Computed values

Crystal & Symmetry & Case & Theory & Remark & Change in volume [%] \\
\hline
CoNbTiSi2 & I-4m2 & under an applied pressure of 7.5 GPa & r2SCAN & - & -4.440 \\
Sn2TiS3Se3 & P3m1 & at 1 GPa & r2SCAN+rVV10 & - & -3.100 \\
chalcopyrite MgSiP2 & I-42d & under an applied pressure of 1.5 GPa & r2SCAN & - & -1.817 \\
Zn2Au2Pd & R-3m & under an applied pressure of 4.5 GPa & r2SCAN & - & -2.966 \\
In7PAs6 & R3m & under an applied pressure of 8 GPa & r2SCAN & - & -10.06 \\
Mg2ZnN2 & I4/mmm & at 4 GPa & r2SCAN & - & -3.065 \\
Sn2ZrS4Se2 & P3m1 & under an applied pressure of 4 GPa & r2SCAN+D3(BJ) & - & -9.010 \\
chalcopyrite MgSiN2 & I-42d & under an applied pressure of 5 GPa & r2SCAN & - & -2.482 \\
wurtzite BeS & - & under an applied pressure of 1.5 GPa & r2SCAN & - & -1.493 \\
Hf2InC MAX phase & P63/mmc & at 16 GPa & r2SCAN & - & -8.976 \\
PbSe2 & I4/mcm & under an applied pressure of 0.5 GPa & r2SCAN & - & -0.963 \\
Mn3Nb2Sc & P4/mmm & under an applied pressure of 2 GPa & r2SCAN & doubtful: the cells may be in different spin or electronic states, so their differences needn't come from the stated change & -1.422 \\